compound	space group	case	theory	theoretical VBM–CBM gap [eV]
(10-10) Ta4W2Mo3 surface	P-3m1, no. 164	7.8 Å thin film	HSE06	0.00
(010) MgHg2Te3 surface	Cc, no. 9	6.9 Å thin film	r2SCAN+D3(BJ)	1.52
(100) CaRuCoSi2 surface	I-4m2, no. 119	8.0 Å thin film	HSE06	0.00
(001) Ca3Ir2Zn3 surface	Cmcm, no. 63	7.4 Å thin film	HSE06	0.00
Rb2TiCl4Br2	I4/mmm	(100) surface, 3.6 Å film	HSE06	3.30
Sc2ZrCoCu2Al3	Amm2	(010) surface, 5.7 Å film	PBEsol+DMFT	0.00
Ti2TaMo3	-	thin (110)-oriented layer, ca. 9 Å thick	HSE06	0.00
Hf5ZrS3	R3, no. 146	-	HSE06	0.00
Sn3Ge3Cl16	P1, no. 1	-	HSE06	2.50
TaNb3O8F4	Pmm2, no. 25	-	HSE06	3.48
Cs2PtH4	P42/mnm	(100) surface, 15.2 Å film	HSE06	3.97
Ag7In6	R-3m, no. 166	-	HSE12	0.00
Ga2SeS	Cm, no. 8	2D form, 1L	rVV10	1.85
(110) MoIr2Al surface	P4/mmm, no. 123	6.0 Å thin film	HISS	0.00
Co3PtNi2	P3m1, no. 156	-	HSEsol	0.00
V4InC2As	P-6m2	(11-20) surface, 6.0 Å film	PBEsol	0.00